We ran LDA on a neutral Hf-on-Cu antisite in HfRh2Cu (space group P4/mmm) (32-atom cell, from the pure elements) (remark: doubtful: it includes the strain energy of another functional's geometry) and found that its formation energy E_f is -1.75 eV. When triclinic Ba2NiTe4O10Cl2 (space group P-1) is calculated with BEEF-vdW, the maximum atom-resolved spin moment is 1.525 μ_B. We ran PBEsol on a Ca-for-Y substitution (site 1 of 2) in orthorhombic Y3C (space group Immm) (1 in 27) and found that its substitutional energy is 0.57 eV. We ran rVV10 on monoclinic In2Sb2Se3Te3 (space group C2/m) (remark: without LO-TO splitting) and found that its maximum zone-center phonon frequency (no LO-TO splitting) is 174 cm^-1. We ran LDA on a Zn-for-Au substitution (4-fold site) in tetragonal KAuH3 (space group I4/mmm) (1 in 8) (remark: doubtful) and found that its total magnetic moment per cell is 0.028 μ_B and its maximum atom-resolved spin moment is 0.005 μ_B. When the (11-20) facet of trigonal CrV2MoN4 (space group P3m1) (6.8 Å film) is calculated with r2SCAN, the surface formation energy is 2.87 J/m2. We ran r2SCAN on a neutral Si vacancy defect (site 9 of 14) in rhombohedral SnGeSi14 (space group R3m) (48-atom cell, from the pure elements) (remark: doubtful) and found that its formation energy E_f is 3.84 eV. We ran r2SCAN+D3(BJ) on rhombohedral SrBi2TiO6 (space group R3) and found that its static εr is 34.6. We ran HSE06 on PbBi2Po4 (space group R-3m) and found that its calculated max. energy gap near EF is 0.276 eV and its calculated gap between the highest occupied and lowest unoccupied levels is 0.276 eV. When cubic PdCu4In (space group F-43m) is calculated with rev-vdW-DF2, the density of states within about 0.4 eV of the Fermi energy is 0.360 states/eV per atom. When the (110) facet of L21 ScPd2In (9.2 Å film) is calculated with PBEsol, the calculated electronic band gap is 0.00 eV. We ran HSE12 on orthorhombic LiSnBr3 (space group Cmc21) and found that its calculated smallest direct gap is 3.926 eV. We ran r2SCAN on the (010) facet of monoclinic La2S3 (space group C2/m) (12.6 Å film) and found that its E_vac − E_VBM is 5.20 eV. We ran PBEsol on a neutral S vacancy defect (site 2 of 6) in monoclinic CdZn5S6 (space group Cm) (24-atom cell, from the pure elements) and found that its formation energy E_f is 3.21 eV. When the (100) facet of orthorhombic SnGeSSe (space group Pmmn) (4.0 Å film) is calculated with HSE06, the E_vac − E_VBM is 5.19 eV. We ran HSE06 on a C-for-P substitution (8-fold site) in monoclinic Sr3Cd2P4 (space group C2/m) (1 in 16) (remark: doubtful: it includes the strain energy of another functional's geometry) and found that its substitutional energy is 3.92 eV.